We ran PBEsol+D3(BJ) on a (010)-oriented As2Ga5PSb2 surface (Cm, no. 8) (8.2 Å thick layer) and found that its ionization energy is 4.81 eV.